DFT results

Task: estimate the DLPNO-CCSD(T)/CBS//B3LYP-D4 plus ωB97M-V/SMD solvation result for the aqueous cleavage of the P-O bond of PO(OH)2-OPO(OH)2 (a cluster model of phosphosilicate glass) by water (3 further explicit waters, in pure water, an alternative to the lowest path found, dissociative path) (remark: this method missed its lab check; rough, as a constrained structure stands in for a saddle).
Answer: ΔG‡(25 °C, largest rise from reactants or any earlier minimum) 127.0 kJ mol⁻¹

Task: estimate the r2SCAN-D4/SMD//B3LYP-D4 result for the aqueous GeF3-SiH3 + HF reaction (Ge–Si cleavage, SiGe cluster model) (explicit solvation by 3 further H2O, 1 mol dm⁻³ etchant, associative mechanism as an alternative to the lowest route found) (remark: this method missed its lab check; ωB97M-V's barriers for Ge and SiGe are far above those from measured etch rates).
Answer: ΔG‡(25 °C, largest rise from reactants or any earlier minimum) 153.1 kJ mol⁻¹

Q: What does ωB97M-V/C-PCM//B3LYP-D4 give for the aqueous cleavage of the Si-O bond of SiF2-O in the ring SiF2O(SiH2O)4 (a cluster model of SiO2) by acid hydrolysis with H3O⁺ (with 3 extra explicit water molecules and 1 M etchant, via an associative route) (remark: this method missed its lab check; probably too high, as the hydronium must stay beside the bond)?
A: The ΔG‡(25 °C, largest rise from reactants or any earlier minimum) is 91.4 kJ mol⁻¹ and the log10 of the Eyring rate constant per bond (s⁻¹) at 25 °C and 1 M etchant is -3.2.

Q: What does ωB97M-V/C-PCM//B3LYP-D4 give for the oxidation of the Ge–Ge bond in the Ge model cluster Ge(GeH3)2F-GeH3 by aqueous H2O2 (microsolvated by 3 additional H2O, c(etchant) = 1 mol/L, oxidation in multiple steps) (remark: this method missed its lab check; ωB97M-V's barriers for Ge and SiGe are far above those from measured etch rates)?
A: The ΔG‡(25 °C, largest rise from reactants or any earlier minimum) is 137.1 kJ mol⁻¹ and the log10 of the Eyring rate constant per bond (s⁻¹) at 25 °C and 1 M etchant is -11.2.

Q: What does PBE0-D3(BJ)/SMD//B3LYP-D4 give for the breaking of the Si-O bond in a cluster model of SiO2, SiF3-OSi(OH)3, by HF with H3O⁺ participation in the aqueous phase (3 additional explicit water molecules, 1 M preassociated etchant, associative pathway) (remark: this method missed its lab check)?
A: The ΔG‡(25 °C, largest rise from reactants or any earlier minimum) is 47.1 kJ mol⁻¹ and the lg(k/s⁻¹) per bond from Eyring theory at 25 °C and c(preassociated etchant) = 1 mol/L is 4.5.

Task: estimate the ωB97M-V/C-PCM//B3LYP-D4 result for the Si-N bond-breaking reaction in wet etching of silicon nitride by aqueous F⁻ (cluster model Si(OH)3-NH2) (explicit solvation by 4 further H2O, 1 mol dm⁻³ etchant, associative mechanism as an alternative to the lowest route found) (remark: this method missed its lab check; ωB97M-V's Si-N barriers are far below those from measured etch rates).
Answer: ΔG‡(25 °C, largest rise from reactants or any earlier minimum) 53.1 kJ mol⁻¹

Q: What does ωB97M-V/C-PCM//B3LYP-D4 give for the aqueous cleavage of the Zr-O bond of ZrF3-OZr(OH)3 (a cluster model of ZrO2) by water (3 further explicit waters, in pure water, hydrolysis) (remark: this method missed its lab check; the metal has fewer neighbors than in many solids, so may react far more easily than its film; the metal may hold too few waters; ωB97M-V's barriers on metals are below measured ones; forms with a further bridge, which can be much lower, were left out)?
A: The ΔG‡(25 °C, largest rise from reactants or any earlier minimum) is 51.0 kJ mol⁻¹ and the log₁₀(k_TST/s⁻¹) per bond (pure H₂O, 25 °C) is 3.9.

Q: What does ωB97M-V/C-PCM//B3LYP-D4 give for the aqueous cleavage of the Si-O bond of Si(OH)-O at a corner of the cube Si8O12, whose other corners bear H (a cluster model of SiO2) by HF (with 3 extra explicit water molecules and 1 M etchant, via an associative route) (remark: this method missed its lab check)?
A: The ΔG‡(25 °C, largest rise from reactants or any earlier minimum) is 65.6 kJ mol⁻¹ and the log10 of the Eyring rate constant per bond (s⁻¹) at 25 °C and 1 M etchant is 1.3.

Task: estimate the LC-ωPBE-D3(BJ)/SMD//B3LYP-D4 result for NH3-promoted Si–N hydrolysis of the silicon nitride model cluster SiF3-NHSiH3 in water (with 3 extra explicit water molecules and 1 M etchant, via an associative route) (remark: this method missed its lab check; ωB97M-V's Si-N barriers are far below those from measured etch rates).
Answer: ΔG‡(25 °C, largest rise from reactants or any earlier minimum) 31.2 kJ mol⁻¹ and log10 of the Eyring rate constant per bond (s⁻¹) at 25 °C and 1 M etchant 7.3

Task: estimate the DLPNO-CCSD(T)/CBS//B3LYP-D4 plus ωB97M-V/SMD solvation result for the aqueous SiH3-NHSiH3 + H2O reaction (Si–N cleavage, cluster model of hydrogen-rich nitride or polysilazane) (3 additional explicit water molecules, pure water, associative mechanism) (remark: this method missed its lab check; ωB97M-V's Si-N barriers are far below those from measured etch rates).
Answer: ΔG‡(25 °C, largest rise from reactants or any earlier minimum) 110.4 kJ mol⁻¹ and log₁₀(k_TST/s⁻¹) per bond (pure H₂O, 25 °C) -6.5

Q: What does ωB97M-V/C-PCM//B3LYP-D4 give for the aqueous cleavage of the Ge-O bond of Ge(GeH3)3-OH (a cluster model of germanium) by H2O2 (keeping its O-O bond) (3 further explicit waters, etchant at 1 mol/L, associative path) (remark: this method missed its lab check)?
A: The ΔG‡(25 °C, largest rise from reactants or any earlier minimum) is 113.5 kJ mol⁻¹ and the log10 of the Eyring rate constant per bond (s⁻¹) at 25 °C and 1 M etchant is -7.1.

Q: What does ωB97M-V/C-PCM//B3LYP-D4 give for acid hydrolysis of the Ga–As bond in the GaAs cluster model GaCl2(H2O)-AsH2 by aqueous H3O⁺ (hydrolysis reaction, 3 additional explicit waters, etchant concentration 1 mol/L) (remark: this method missed its lab check; the metal has fewer neighbors than in many solids, so may react far more easily than its film; the metal may hold too few waters; ωB97M-V's barriers on metals are below measured ones)?
A: The ΔG‡(25 °C, largest rise from reactants or any earlier minimum) is 75.8 kJ mol⁻¹ and the log10 of the Eyring rate constant per bond (s⁻¹) at 25 °C and 1 M etchant is -0.5.

Q: What does ωB97M-V/C-PCM//B3LYP-D4 give for the oxidative attack of aqueous H2O2, accompanied by the F⁻ ion, on the Ge–Si bond of the SiGe model cluster GeH2(SiH3)-SiH3 (nonconcerted oxidation, 3 additional explicit H₂O, 1 M preformed etchant complex) (remark: this method missed its lab check; ωB97M-V's barriers for Ge and SiGe are far above those from measured etch rates)?
A: The ΔG‡(25 °C, largest rise from reactants or any earlier minimum) is 92.0 kJ mol⁻¹ and the lg(k/s⁻¹) per bond from Eyring theory at 25 °C and c(preassociated etchant) = 1 mol/L is -3.3.

Task: estimate the ωB97M-V/SMD//B3LYP-D4 result for the aqueous cleavage of the Zr-O bond of Zr(OH)3-OSi(OH)3 (a cluster model of a silicate of Zr) by OH⁻ (3 further explicit waters, etchant at 1 mol/L, hydrolysis) (remark: this method missed its lab check; the metal has fewer neighbors than in many solids, so may react far more easily than its film; the metal may hold too few waters; ωB97M-V's barriers on metals are below measured ones; forms with a further bridge, which can be much lower, were left out).
Answer: ΔG‡(25 °C, largest rise from reactants or any earlier minimum) 47.9 kJ mol⁻¹ and log10 of the Eyring rate constant per bond (s⁻¹) at 25 °C and 1 M etchant 4.4

Q: What does ωB97M-V/C-PCM//B3LYP-D4 give for the aqueous cleavage of the Si-O bond of Si(OH)3-OGa(OH)2(H2O) (a cluster model of a silicate of Ga) by water (3 further explicit waters, in pure water, associative path) (remark: this method missed its lab check; the metal has fewer neighbors than in many solids, so may react far more easily than its film; the metal may hold too few waters; forms with a further bridge, which can be much lower, were left out)?
A: The ΔG‡(25 °C, largest rise from reactants or any earlier minimum) is 78.4 kJ mol⁻¹ and the log₁₀(k_TST/s⁻¹) per bond (pure H₂O, 25 °C) is -0.9.

Q: What does ωB97M-V/C-PCM//B3LYP-D4 give for aqueous germanium–hydrogen bond oxidation in the GeH2(SiH3)–H cluster model of SiGe with HO2⁻ as the oxidizing agent (one-step oxidation, [etchant] = 1 M, 3 extra explicit H2O) (remark: this method missed its lab check; B3LYP-D4 and ωB97M-V disagree, so the saddle may be misplaced; probably too high, as this functional overestimates saddles with a long O-O bond; ωB97M-V's barriers for Ge and SiGe are far above those from measured etch rates)?
A: The ΔG‡(25 °C, largest rise from reactants or any earlier minimum) is 145.7 kJ mol⁻¹ and the log10 of the Eyring rate constant per bond (s⁻¹) at 25 °C and 1 M etchant is -12.7.

Q: What does r2SCAN-D4/SMD//B3LYP-D4 give for Si–N hydrolysis (cluster: Si(NH2)3-NHBH2, model for: SiBN, reagent and solvent: water) (3 additional explicit water molecules, pure water, associative mechanism) (remark: this method missed its lab check; probably overstates the barrier, as another protonated group would leave first; ωB97M-V's Si-N barriers are far below those from measured etch rates)?
A: The largest free energy barrier at 25 °C measured from the reactants or any preceding on- or off-pathway minimum is 97.1 kJ mol⁻¹ and the log₁₀(k_TST/s⁻¹) per bond (pure H₂O, 25 °C) is -4.2.

Q: What does LC-ωPBE-D3(BJ)/SMD//B3LYP-D4 give for the aqueous cleavage of the Si-N bond of Si(OH)3-NHSiF3 (a cluster model of silicon nitride) by H3PO4 (3 further explicit waters, etchant at 1 mol/L, associative path) (remark: this method missed its lab check; ωB97M-V's Si-N barriers are far below those from measured etch rates)?
A: The ΔG‡(25 °C, largest rise from reactants or any earlier minimum) is 65.1 kJ mol⁻¹ and the log10 of the Eyring rate constant per bond (s⁻¹) at 25 °C and 1 M etchant is 1.4.

Q: What does LC-ωPBE-D3(BJ)/SMD//B3LYP-D4 give for the Si(NH2)F2-NHSiH3 + HF reaction in water (Si–N bond breaking, silicon nitride cluster model) (explicit solvation by 3 further H2O, 1 mol dm⁻³ etchant, associative mechanism as an alternative to the lowest route found) (remark: this method missed its lab check; ωB97M-V's Si-N barriers are far below those from measured etch rates)?
A: The ΔG‡(25 °C, largest rise from reactants or any earlier minimum) is 38.9 kJ mol⁻¹.

Q: What does ωB97M-V/C-PCM//B3LYP-D4 give for the hydrolysis of the Ge-Ge bond in GeH2(OH)-GeH3 (a cluster model of germanium) in aqueous solution (pure water, 3 explicit water molecules added, direct reaction, no adduct formed) (remark: this method missed its lab check; ωB97M-V's barriers for Ge and SiGe are far above those from measured etch rates)?
A: The ΔG‡(25 °C, largest rise from reactants or any earlier minimum) is 151.6 kJ mol⁻¹ and the log₁₀(k_TST/s⁻¹) per bond (pure H₂O, 25 °C) is -13.8.

Task: estimate the PBE0-D3(BJ)/SMD//B3LYP-D4 result for the aqueous Ga(OH)2(H2O)-PH2 + HBr reaction (Ga–P cleavage, GaP cluster model) (1 M pre-complexed etchant, +3 explicit H2O, new metal-ligand bond forms first) (remark: this method missed its lab check; the metal has fewer neighbors than in many solids, so may react far more easily than its film; the metal may hold too few waters; ωB97M-V's barriers on metals are below measured ones).
Answer: ΔG‡(25 °C, largest rise from reactants or any earlier minimum) 60.7 kJ mol⁻¹ and lg(k/s⁻¹) per bond from Eyring theory at 25 °C and c(preassociated etchant) = 1 mol/L 2.2

Q: What does ωB97M-V/C-PCM//B3LYP-D4 give for the B–O bond-breaking reaction between the borosilicate glass model cluster [B(OH)3-OSiH3]⁻ and OH⁻ in aqueous medium (3 additional explicit water molecules, 1 M etchant, dissociative pathway) (remark: this method missed its lab check; continuum solvation is poor at so high a charge)?
A: The ΔG‡(25 °C, largest rise from reactants or any earlier minimum) is 56.8 kJ mol⁻¹ and the log10 of the Eyring rate constant per bond (s⁻¹) at 25 °C and 1 M etchant is 2.8.

Q: What does r2SCAN-D4/SMD//B3LYP-D4 give for the Ge–Cl bond-breaking reaction between the F⁻ anion and Ge(OH)3-Cl with water as solvent (with 3 extra explicit water molecules and 1 M etchant, via an associative route) (remark: this method missed its lab check)?
A: The ΔG‡(25 °C, largest rise from reactants or any earlier minimum) is 14.1 kJ mol⁻¹ and the log10 of the Eyring rate constant per bond (s⁻¹) at 25 °C and 1 M etchant is 10.3.

Task: estimate the ωB97M-V/SMD//B3LYP-D4 result for the splitting of the Si–N linkage of Si(OSiH3)2(OH)-NHSiH3 (a molecular model of silicon oxynitride) by the HF2⁻ anion in aqueous media (with 3 extra explicit water molecules and 1 M etchant, via an associative route) (remark: this method missed its lab check; a lower path may exist; ωB97M-V's Si-N barriers are far below those from measured etch rates).
Answer: ΔG‡(25 °C, largest rise from reactants or any earlier minimum) 55.4 kJ mol⁻¹, log10 of the Eyring rate constant per bond (s⁻¹) at 25 °C and 1 M etchant 3.1 and Eyring log(k_2/M⁻¹ s⁻¹) per bond at 25 °C and infinite dilution 3.1

Q: What does PBE0-D3(BJ)/SMD//B3LYP-D4 give for OH⁻-induced splitting of SiF3-OSi(OH)2F (SiO2 model cluster) at its Si–O bond under aqueous conditions (explicit solvation by 3 further H2O, 1 mol dm⁻³ etchant, associative mechanism as an alternative to the lowest route found) (remark: this method missed its lab check; the vibrations don't confirm a saddle)?
A: The ΔG‡(25 °C, largest rise from reactants or any earlier minimum) is 71.1 kJ mol⁻¹.

Task: estimate the PBE0-D3(BJ)/SMD//B3LYP-D4 result for Si-O bond hydrolysis (Sn silicate cluster: Si(OH)3-OSn(OH)3, acid: H3O⁺, solvent: water) (with 3 extra explicit water molecules and 1 M etchant, via an associative route) (remark: this method missed its lab check; the metal has fewer neighbors than in many solids, so may react far more easily than its film; the metal may hold too few waters; forms with a further bridge, which can be much lower, were left out).
Answer: ΔG‡(25 °C, largest rise from reactants or any earlier minimum) 64.0 kJ mol⁻¹ and log10 of the Eyring rate constant per bond (s⁻¹) at 25 °C and 1 M etchant 1.6

Task: estimate the PBE0-D3(BJ)/SMD//B3LYP-D4 result for Ga–N bond rupture by aqueous H3PO4 attack on the [Ga(OH)3–NH2]⁻ cluster used to model GaN in alkali (microsolvated by 3 extra waters, 1 mol/L etchant, metal binds the entering ligand first) (remark: this method missed its lab check; the metal has fewer neighbors than in many solids, so may react far more easily than its film; the metal may hold too few waters; ωB97M-V's barriers on metals are below measured ones).
Answer: ΔG‡(25 °C, largest rise from reactants or any earlier minimum) 38.9 kJ mol⁻¹ and log10 of the Eyring rate constant per bond (s⁻¹) at 25 °C and 1 M etchant 6.0

Task: estimate the ωB97M-V/SMD//B3LYP-D4 result for the aqueous cleavage of the Si-O bond of Si(CH=CH2)(OH)2-OSiH3 (a cluster model of a low-k film or a silane's monolayer) by HF with H3O⁺ (3 further explicit waters, etchant at 1 mol/L, its parts already together, associative path) (remark: this method missed its lab check).
Answer: ΔG‡(25 °C, largest rise from reactants or any earlier minimum) 61.4 kJ mol⁻¹ and lg(k/s⁻¹) per bond from Eyring theory at 25 °C and c(preassociated etchant) = 1 mol/L 2.0

Task: estimate the ωB97M-V/C-PCM//B3LYP-D4 result for the reaction in which water, assisted by HF, cleaves the Ge–F bond of [GeF4-F]⁻ in aqueous solution (explicit solvation by 3 further H2O, 1 mol dm⁻³ etchant, associative mechanism as an alternative to the lowest route found) (remark: this method missed its lab check).
Answer: ΔG‡(25 °C, largest rise from reactants or any earlier minimum) 75.8 kJ mol⁻¹

Task: estimate the ωB97M-V/SMD//B3LYP-D4 result for Ti–N bond cleavage in TiF3-NH2 (a cluster model of the oxidized titanium nitride surface) by F⁻ in aqueous solution (microsolvated by 3 extra waters, 1 mol/L etchant, metal binds the entering ligand first) (remark: this method missed its lab check; the metal has fewer neighbors than in many solids, so may react far more easily than its film; the metal may hold too few waters; ωB97M-V's barriers on metals are below measured ones).
Answer: ΔG‡(25 °C, largest rise from reactants or any earlier minimum) 41.4 kJ mol⁻¹ and log10 of the Eyring rate constant per bond (s⁻¹) at 25 °C and 1 M etchant 5.5

Q: What does ωB97M-V/SMD//B3LYP-D4 give for the aqueous reaction of [PH(O)2-F]⁻ with H3O⁺ that splits the P-F bond by acid hydrolysis (with 3 extra explicit water molecules and 1 M etchant, via an associative route) (remark: this method missed its lab check; probably too high, as the hydronium must stay beside the bond)?
A: The ΔG‡(25 °C, largest rise from reactants or any earlier minimum) is 88.2 kJ mol⁻¹, the log10 of the Eyring rate constant per bond (s⁻¹) at 25 °C and 1 M etchant is -2.7 and the Eyring log(k_2/M⁻¹ s⁻¹) per bond at 25 °C and infinite dilution is -2.7.

Q: What does r2SCAN-D4/SMD//B3LYP-D4 give for the aqueous oxidation of the Si-Si bond of SiH2(OH)-Si(OH)3 (a cluster model of silicon) by peracetic acid (3 further explicit waters, etchant at 1 mol/L, multistep oxidation) (remark: this method missed its lab check)?
A: The ΔG‡(25 °C, largest rise from reactants or any earlier minimum) is 61.5 kJ mol⁻¹ and the log10 of the Eyring rate constant per bond (s⁻¹) at 25 °C and 1 M etchant is 2.0.